Calculated properties

formula, symmetry, case, functional, remark, result
electron-induced fragmentation of Pt(OH)(Me-amd) vapor into Pt(OH)⁺ + Me-amd + 2 e⁻, -, "Me-amd: N,N'-dimethylacetamidinato", ωB97M-V//ωB97X-D3(BJ), not checked against measurements, 0 K thermochemical threshold energy 12.85 eV
alpha-alumina, R-3c, "W at an interstitial site (W_i), μ_tot(q = +2) = 2 μB, μ_tot(q = +1) = 1 μB", DD-r²SCAN, such values missed their lab check, "vertical emission energy for recombination of a conduction band electron with the defect in charge state +2 2.32 eV; vertical excitation energy from the defect level to the CBM, initial charge state +1 4.63 eV; vertical PL energy, valence band hole captured by the defect at q = +1 5.52 eV; vertical photoionization energy for hole emission from charge state +2 7.83 eV"
amorphous In-Ga-O with In:Ga = 3:1, -, "In atom (bonded to 5 O at 2.04 to 2.31 Å), defect-free quenched configuration #7", HSE06 on r²SCAN geometries, "such values missed their lab check, which had only other elements; a learned potential made the glass; the sign means little, as η is near 1", C_Q (e²qQ/h) of ¹¹⁵In -163 MHz
"Si–Ge bond-breaking reaction in the etching of SiGe by aqueous HF2⁻ with NH4⁺, modeled by the SiH3-GeH3 cluster", -, "3 additional explicit water molecules, 1 M preassociated etchant, associative pathway", r²SCAN-D4/SMD//B3LYP-D4, "this method missed its lab check; no saddle was found, so a constrained structure stands in for it", ΔG(isolated reactants → transition state 2) for cleavage of the Si–Ge bond at 25 °C 83.3 kJ mol⁻¹
β-Si3N4(0001) with 6.0 NH2 and 6.0 NH per nm², -, "reaction Ta-N-H* + TaCl5 → Ta-N-TaCl4* + HCl (next cycle's ligand exchange; following N-H* + TaCl5 → N-TaCl4* + HCl and then N-TaCl4* + NH3 → N-TaCl3(NH2)* + HCl and then N-TaCl3(NH2)* + NH3 → N-TaCl2(NH2)2* + HCl and then N-TaCl2(NH2)2* + NH3 → N-TaCl(NH2)3* + HCl and then N-TaCl(NH2)3* + NH3 → N-Ta(NH2)4* + HCl; the grafted Ta is bonded to one NH of the surface), 1.50 nm² cell", HSE06-D3(BJ)//r²SCAN+rVV10 with a ωB97M-V cluster correction, r2SCAN+rVV10 missed its lab check on barriers; a lower path may exist; the saddle may be that of another motion, intrinsic activation energy (adsorbed state to transition state) 0.63 eV; E_TS relative to the separated reactants -1.63 eV; activation energy of the back reaction from an intermediate 0.25 eV; overall energy barrier including desorption (largest rise from any state to a subsequent one) 0.99 eV
oxygen vacancy near the interface between Al2O3 and In-terminated InP(001), -, "1.1 Å into the amorphous Al2O3 from interface 1, the upper cation-terminated (001) face of InP against Al2O3, at a site bonded to 2 Al + 1 In", HSE06, one site in one model; this method missed its lab check, "E(+1/0) − E_V, with E_V of InP 1.16 eV; E_c − E(+1/0), InP 0.16 eV; defect level (+1/0) above E_V of a-Al2O3 2.82 eV; depth of the (+1/0) defect level below the conduction band edge of amorphous Al2O3 2.61 eV"
4H-silicon carbide, -, "Hg at the Si position (Hg_Si), 4H polytype, charge -1, spin 1/2, on the hexagonal site of Si, about C1 symmetry, nucleus: Si with 4 C at 1.85 to 1.90 Å, 5.01 Å from the atom with the most spin", HSE06, "rough, as it's sensitive to the k-mesh; the isotropic part lacks core polarization", isotropic ²⁹Si hyperfine parameter A_iso 15.5 MHz; ²⁹Si dipolar hyperfine coupling T (A∥ = a_iso + 2T) -1.41 MHz
gas-phase ion-pair formation e⁻ + Sn(NMe2)4 → Sn(NMe2)3⁻ + NMe2⁺ (rearranged) + e⁻, -, -, ωB97M-V//ωB97X-D3(BJ), not checked against measurements, 0 K thermochemical threshold energy 5.87 eV
the reaction HI* → H* + I* on Ru(0001) precovered with 2.9 tmm per nm², -, "1.02 nm² cell, tmm: trimethylenemethane", optB88-vdW//rev-vdW-DF2, the same calculation in rev-vdW-DF2 missed its lab check on clean surfaces' barriers; the clean surface's value is doubtful; it binds differently on the clean surface, "ΔΔE_TS (covered − clean, each vs. gas phase) 0.84 eV"
gas-phase conversion of TaHF4 to TaH2F3 via protonolysis by H2 with release of HF, -, -, transition-state theory with Eckart tunneling on PBE0-D3(BJ)//ωB97X-D3(BJ), the same calculation in ωB97M-V missed its lab check on rates, "log10 k at 100 °C (high-pressure limit, k in cm³ molecule⁻¹ s⁻¹) -33.3; log10 k at 200 °C (high-pressure limit, k in cm³ molecule⁻¹ s⁻¹) -28.7; log10 k at 300 °C (high-pressure limit, k in cm³ molecule⁻¹ s⁻¹) -25.8; log10 k at 400 °C (high-pressure limit, k in cm³ molecule⁻¹ s⁻¹) -23.7"
"NH2/H-terminated GaN(10-10) (one NH2 per surface Ga, one H per surface N)", -, "reaction N-GaCl2* + NH3 → N-GaCl(NH2)* + HCl (co-reactant's ligand exchange; following N-H* + GaCl3 → N-GaCl2* + HCl; the grafted Ga is bonded to one N and one NH2 of the surface), 0.99 nm² supercell", r²SCAN+rVV10, -, "change in slab dipole per cell along the outward normal from before to after the step, once any volatile product has left 0.26 e Å"
the reaction Rh(acac)3* + O* → Rh(acac)2* + CH3C(O)2CHC(CH3)O* on Rh(211), -, acac: acetylacetonate, harmonic transition-state theory on r²SCAN+rVV10//rev-vdW-DF2, "the same calculation in rev-vdW-DF2 missed its lab check on barriers; only an estimate, as no saddle converged; the slab's lower magnetic state isn't used", "log10(k_f/s⁻¹) at 200 °C, per site at unit coverages -8.9; log10(k_f/s⁻¹) at 300 °C, per site at unit coverages -5.0; log10(k_f/s⁻¹) at 400 °C, per site at unit coverages -2.3; log10 of the reverse rate coefficient in s⁻¹ per surface site at 300 °C, for unit coverages of the reacting species -22.6"
cubic diamond (carbon), -, "substitutional Ag atom (Ag_C), charge -1, spin 1, about C3v symmetry, nucleus: C with 4 C at 1.54 to 1.57 Å, 2.93 Å from the atom with the most spin, mean of 6 alike", HSE06, -, isotropic ¹³C hyperfine coupling constant 4.16 MHz; ¹³C anisotropic hyperfine parameter b (A∥ = a + 2b) 0.63 MHz; atomic spin population (Voronoi partitioning) 0.009 electrons; PAW-sphere s spin population of the atom 0.001 electrons; atomic p spin population ρ_p (PAW sphere) 0.005 electrons
amorphous Ga-Zn-O with Ga:Zn = 1:1, -, "Ga atom (bonded to 4 O; 3.07 Å from the defect) at an O vacancy holding two H (charge 0; as two H on metals; the missing O was bonded to 2 Ga and 1 Zn; nearest metals Ga at 1.8 Å, Zn at 2.0 Å, Zn at 3.0 Å, Zn at 3.1 Å and Ga at 3.2 Å)", LAK on r²SCAN geometries, such values missed their lab check; a learned potential made the glass; includes a lasting rearrangement of the glass, C_Q (e²qQ/h) of ⁷¹Ga 18.0 MHz
monoclinic hafnium oxide, P21/c, "Ca-Nb pair (Ca_Hf–Nb_Hf), q = 0, S = 1/2, approximately C1 symmetry", PBEsol on HSE06 geometries, this charge is never the stable one, N↑ − N↓ summed over all Ca atoms 0.00 electrons; N↑ − N↓ summed over all Hf atoms -0.04 electrons; N↑ − N↓ summed over all Nb atoms 0.00 electrons; N↑ − N↓ summed over all O atoms 1.04 electrons
gaseous Zr(OMe)3(OSiMe3), -, name: trimethoxo(trimethylsiloxo)zirconium, G0W0@ωB97X-D3(BJ)//ωB97X-D3(BJ), not checked against measurements, "ionization energy of occupied level 13, counted from the highest, degenerate levels grouped 15.3 eV; ionization energy of occupied level 14, counted from the highest, degenerate levels grouped 15.9 eV; ionization energy of occupied level 15, counted from the highest, degenerate levels grouped 21.7 eV; ionization energy of occupied level 16, counted from the highest, degenerate levels grouped 21.8 eV; ionization energy of occupied level 17, counted from the highest, degenerate levels grouped 22.7 eV; ionization energy of occupied level 18, counted from the highest, degenerate levels grouped 28.3 eV"
CCHCHCC* → CHCC* + CHC* on Si-terminated Mo5Si3(110), -, -, optB88-vdW//rev-vdW-DF2, the same calculation in rev-vdW-DF2 missed its lab check, energy barrier for the surface reaction from the adsorbed initial state 1.91 eV
amorphous In-Ga-O with In:Ga = 1:2, -, "O atom (neighbours Ga at 1.83 Å (which has 4 O), Ga at 1.86 Å (4 O), Ga at 1.94 Å (3 O); 3.0 Å from the defect) at an O vacancy (charge 0; the missing O was bonded to 1 In and 2 Ga; nearest metals Ga at 1.6 Å, Ga at 1.7 Å, In at 2.2 Å, In at 3.3 Å and Ga at 3.5 Å)", LAK with a full core hole on r²SCAN geometries, such values missed their lab check; a learned potential made the glass, O K-edge onset energy relative to that of the same atom in the defect-free cell -0.50 eV; shift in the center of gravity of the O K-edge absorption relative to the same atom without the defect -0.04 eV
MoCl4* dissociation into MoCl3* and Cl* on Si-terminated Mo3Si(110) with 14.8 preadsorbed H atoms per nm², -, surface cell area 1.35 nm², rev-vdW-DF2, "the saddle has no imaginary mode on a rigid slab; the layer rearranges into a higher form than its reference, and a lower one may exist", "d_TS(Mo-Cl), breaking bond 3.47 Å; q_Bader(ads) at the TS -1.37 e; ΔE_ZPE‡ for the forward reaction -0.02 eV"
isolated slab with 8 metal-atom layers built from bulk P42/nmc ZrO2 in the (112) orientation, -, "indices for (a, b, c) = (3.6, 3.6, 5.2) Å, substitutional NH on O sites, 3 per 37 Å² on each side", r²SCAN+rVV10, not checked against measurements; the bare film is only metastable, "substitution energy relative to the clean slab, per O replaced by NH, with NH3 as reactant and H2O as by-product (negative if exothermic) 0.893 eV"
"layered hexagonal (held flat) AlN with Mg on 12.5% of the cation sites and Zr on 12.5% of the cation sites, with the dopants confined to every second basal plane", -, "stress-free, Al36Mg6Zr6N48 cell", r²SCAN+rVV10, not checked against measurements, ΔE relative to wurtzite 152.7 meV per formula unit
the gas-phase protolysis SiCl2I2 + HI → SiClI3 + HCl, -, -, transition-state theory with Eckart tunneling on PBE0-D3(BJ)//ωB97X-D3(BJ), the same calculation in ωB97M-V missed its lab check on rates, "log10 k at 100 °C (high-pressure limit, k in cm³ molecule⁻¹ s⁻¹) -35.2; log10 k at 200 °C (high-pressure limit, k in cm³ molecule⁻¹ s⁻¹) -30.7; log10 k at 300 °C (high-pressure limit, k in cm³ molecule⁻¹ s⁻¹) -27.7; log10 k at 400 °C (high-pressure limit, k in cm³ molecule⁻¹ s⁻¹) -25.6"
hexagonal La2O3, P-3m1, "Ge on La's site next to Si on La's site, charge 0, C1 but nearly Cs symmetry, local vibrational mode: the highest of 4 found about its light atoms, mainly a stretch of O-Si", PBEsol at r²SCAN's lattice, "its lab check passed, but had no case like this", harmonic frequency 851 cm⁻¹
arsenic replacing a dangling-bond germanium atom back-bonded to three germanium atoms close to the Ge(001)–GeO2 interface, -, 1.4 Å from interface 2 on the Ge side, HISS, one site in one model; shallow levels aren't counted, thermodynamically stable charge state across the entire band gap of Ge 0.00 e
gaseous FeF2(CO), -, name: carbonyldifluoroiron, G0W0@ωB97X-D3(BJ)//ωB97X-D3(BJ), not checked against measurements, "ionization energy of occupied level 1, counted from the highest, degenerate levels grouped 9.7 eV; ionization energy of occupied level 2, counted from the highest, degenerate levels grouped 11.2 eV; ionization energy of occupied level 3, counted from the highest, degenerate levels grouped 12.1 eV; ionization energy of occupied level 4, counted from the highest, degenerate levels grouped 12.6 eV; ionization energy of occupied level 5, counted from the highest, degenerate levels grouped 13.3 eV; ionization energy of occupied level 6, counted from the highest, degenerate levels grouped 13.4 eV"
Sn-O bond breaking by F⁻(aq) in SnO2 modeled as a Sn(OH)3-OSn(OH)3 cluster, -, "microsolvated by 3 extra waters, 1 mol/L etchant, metal binds the entering ligand first", ωB97M-V/SMD//B3LYP-D4, "this method missed its lab check; includes the metal's uptake of water; the metal may hold too few waters; forms with a further bridge, which can be much lower, were left out", "ΔE_elec of TS1 (Sn–F formation, H transfer) vs. separated reactants -144.6 kJ mol⁻¹; reaction intermediate electronic energy (bond not yet cleaved, incoming non-water group coordinated to the metal, zero at infinitely separated reactants) -207.0 kJ mol⁻¹; electronic energy of TS2 (Sn-O bond cleavage) relative to the separated reactants -161.0 kJ mol⁻¹"
amorphous In-Ga-O with In:Ga = 1:5, -, "O atom (of a hydroxyl; neighbours Ga at 1.89 Å (which has 4 O), Ga at 1.91 Å (5 O); H at 0.972 Å; 0.97 Å from the defect) at interstitial H (charge -1; as a hydroxyl; nearest metals Ga at 2.5 Å, Ga at 2.6 Å, Ga at 2.8 Å, Ga at 3.0 Å and Ga at 3.2 Å)", r²SCAN ΔSCF, "a learned potential made the glass; metals trap two of the electrons, and in HSE06 such forms are almost never as stable as charge +1; includes a lasting rearrangement of the glass; without the cell's charged background, about 0.2 eV higher per unit of positive charge", XPS chemical shift ΔE_b of the O 1s level relative to its mean in the defect-free film 1.94 eV
decomposition of adsorbed CHCO to adsorbed CH and adsorbed CO on the Ir(100) surface, -, -, harmonic transition-state theory on r²SCAN+rVV10//rev-vdW-DF2, the same calculation in rev-vdW-DF2 missed its lab check on barriers, "200 °C forward rate constant, log10(k/s⁻¹) 8.5; 300 °C forward rate constant, log10(k/s⁻¹) 9.4; 400 °C forward rate constant, log10(k/s⁻¹) 10.0; log10 of the reverse rate coefficient in s⁻¹ per surface site at 300 °C, for unit coverages of the reacting species -4.5"
reaction Hf(MeCp)(NH3)* → Hf(NH3)* + (MeCp)* on Hf/N-terminated HfN(100), -, -, optB88-vdW//rev-vdW-DF2, the same calculation in rev-vdW-DF2 missed its lab check; the saddle has no imaginary mode on a rigid slab; DFT didn't follow the whole path, energy barrier for the surface reaction from the adsorbed initial state 1.14 eV
"GaAs (110) surface, otherwise clean", -, "reaction H* + H* → H2(g) (recombinative desorption) at two bonded surface atoms (Ga-H and P-H), 1.35 nm² surface cell", r²SCAN+rVV10, -, TS distance between the two H atoms that become bonded 1.14 Å; transition-state interatomic distance of the Ga–H bond broken in the reaction 1.68 Å; transition-state interatomic distance of the P–H bond broken in the reaction 1.72 Å; minimum possible magnitude of the imaginary frequency at the saddle point 1145 cm⁻¹
gaseous VH(NHMe)3, -, name: hydridotris(methylamido)vanadium, ωB97X-D3(BJ), -, zero-point vibrational energy (ZPVE) 4.581 eV
α-cristobalite SiO2(101) surface with 4.9 single silanol groups per nm², -, "band of the Si-O stretch of OH bonded to Hf and Si (mixed with the torsion of OH bonded to Si; 2 modes per cell) at the reacting site before the step Hf-O-H* + ZnEt2 → Hf-O-ZnEt* + C2H6 (earlier: HfCl4 binds at O-H and loses Cl as HCl, then H2O replaces the grafted group's Cl with OH, releasing HCl (three times)), cell area 1.6 nm²", PBEsol, "not checked against measurements; rough, from few k-points", "infrared band strength per cell, summed over the two in-plane axes 320 km/mol"